DFT results

We ran PBEsol on ScAl3C3 in P63/mmc (+2.25% biaxial strain in the (0001) plane, other dimensions held) and found that its lowest Γ-point phonon frequency excluding acoustic modes (imaginary reported as negative) is -28.25 1/cm.